formation of cyclo[CCCH(O)CHCH]* and H* from cyclo[CCHCH(O)CHCH]* on the Mo(321) facet by rev-vdW-DF2 (remark: not checked against measurements) -> ΔE_rxn (species adsorbed separately) -0.80 eV
bare Ru(0001) surface, reaction HfCp(NMe2)3 → Hf(C5H5)(NMe2)2* + NMe2* (HfCp(NMe2)3 = (cyclopentadienyl)tris(dimethylamido)hafnium) at a full inhibitor layer of (dimethylamino)trimethylsilane (bound by SiMe3(NMe2) → SiC5H14N* + ½ H2; 1.9 per nm²), 1.57 nm² cell by rev-vdW-DF2//r2SCAN+rVV10 (remark: not checked against measurements; the inhibitors move aside, over an unknown barrier) -> energy change of reaction from isolated reactants to adsorbed products 1.04 eV